BrCl3Fr6H2 (Cm)
functional: SG4
calculated minimum direct energy gap: 2.741 eV

Li2GeF6 (lithium hexafluorogermanate) (P-31m)
functional: RS-DDH
calculated minimum direct energy gap: 11.78 eV